Simulation summary

antifluorite dilithium sulfide (Fm-3m), +2% biaxial strain in the (001) plane
functional: MS2
total energy per atom referenced to zero strain: 3.239 meV/atom
average in-plane stress (tensile positive): 1.949 GPa

WRhCo<sub>2</sub> (P4/mmm)
functional: DFT-r2SCAN
density of electronic states g(E) within roughly 0.2 eV on either side of the Fermi level: 0.463 states/eV per atom
mean carrier speed at the Fermi energy: 3.260 10⁵ m/s
spin polarization P close to the Fermi level: 0.74 %
maximum local spin moment: 0.751 μ_B

CaSn (Cmcm), on the lattice of CaAg
functional: DFT-r2SCAN
⟨d<sub>NN</sub>⟩: 3.049 angstrom
mean distance between the tin site and the 9 closest atoms: 3.135 angstrom

ScIn3Al2N6 (P3m1), +3% uniaxial strain along [0001]
functional: PET-OMAD-S (machine-learned potential)
total energy per atom referenced to zero strain: 8.179 meV/atom
uniaxial normal stress (compression negative): 6.547 GPa

Cu (copper) (Fm-3m)
functional: WC
incompressibility: 170 GPa
measured: bulk modulus = 137.8 GPa

PbSn<sub>5</sub>C<sub>6</sub> (P3m1)
functional: DFT-PBEsol
enthalpy of formation: 0.9 eV atom⁻¹

LiFeI<sub>4</sub>, nanosheet
functional: DFT-PBE
net magnetic moment μ: 0.0 Bohr magnetons per atom

ZnGe2O5 (Cmcm)
functional: DFT-PBEsol
enthalpy of formation: -1.6 eV atom⁻¹

In<sub>2</sub>SbBi (P4mm), at 1.5 GPa
functional: LAK
remark: doubtful
mean carrier speed at the Fermi energy: 7.214 10⁵ m/s

MgCdAsCl (P3m1)
functional: PET-OMat-S (machine-learned potential)
elastic stiffness c44: 11.72 GPa
isotropic Poisson ratio (VRH): 0.347
speed of sound (longitudinal, polycrystalline): 3.487 km/s
transverse sound velocity v<sub>t</sub> of the polycrystalline aggregate: 1.687 km/s
Debye temperature derived from elastic moduli: 183.2 K

SbVSe<sub>4</sub>, nanosheet
functional: DFT-PBE
remark: not the ground state; doubtful
⟨d<sub>NN</sub>⟩: 2.569 angstrom

Li2RhScO4 (P-3m1)
functional: optB86b-vdW
calculated bandgap energy: 1.1 eV

Hf<sub>2</sub>TiSe<sub>6</sub>, nanosheet, -1% uniaxial strain in its plane, at right angles to a shortest lattice vector
functional: DFT-PBEsol
⟨d<sub>NN</sub>⟩: 2.580 angstrom
thickness d from the bottommost to the topmost atom: 3.143 angstrom
minimum first-shell distance around Se: 2.562 angstrom
maximum distance from Se to its first-shell neighbors: 2.644 angstrom
in-plane lateral strain: 0.197 %

Bi<sub>3</sub>Te<sub>2</sub>Se (P3m1), -0.8% biaxial strain in the (0001) plane
functional: GFN1-xTB (tight binding)
total energy per atom referenced to zero strain: 0.675 meV/atom
average in-plane stress (tensile positive): -0.445 GPa

AgIn (C2/m), -1.2% biaxial strain in the (001) plane
functional: SCAN
density of electronic states g(E) within roughly 0.2 eV on either side of the Fermi level: 0.292 states/eV per atom
mean carrier speed at the Fermi energy: 12.68 10⁵ m/s

CaCd<sub>2</sub>As<sub>2</sub> (P-3m1), -1% biaxial strain in the (0001) plane
functional: LDA (VWN)
remark: doubtful: the gap is so narrow that the bands may be crossed or inverted
calculated direct band gap: 0.033 eV

zinc-blende vanadium(III) nitride
functional: CHGNet 0.3.0 (machine-learned potential)
remark: not the ground state
energy per atom referenced to the WC-type structure: 219.5 meV/atom

TaCo<sub>6</sub>Ge<sub>6</sub> (P6/mmm)
functional: MACE-MPA-0 (machine-learned potential)
V/N: 13 A^3/atom

La<sub>4</sub>Se<sub>3</sub>S (Pm-3m)
functional: PET-OMat-S (machine-learned potential)
remark: without LO-TO splitting
ω<sub>max</sub>(Γ): 201 cm⁻¹

GeSi4C5 (I-4m2), +2.4% biaxial strain in the (001) plane, other dimensions held
functional: DFT-r2SCAN
calculated direct band gap: 1.862 eV

InGa2Al5N8 (P-42m)
functional: PBE0@PBE
calculated direct band gap: 4.225 eV

Al<sub>2</sub>Ga<sub>2</sub>P<sub>3</sub>As (Pm)
functional: r2SCAN+D4
direction-averaged hole mass m<sub>h</sub> (harmonic mean): 0.329 m0

Pb<sub>2</sub>CdS<sub>3</sub> (P-3m1)
functional: PET-MAD-S 1.6 (machine-learned potential)
lowest zone-center optical phonon frequency (negative if imaginary): 30.09 cm⁻¹

Pd<sub>4</sub>GeSi (P-6m2)
functional: DFT-PBE
density of electronic states g(E) within roughly 0.2 eV on either side of the Fermi level: 0.507 states/eV per atom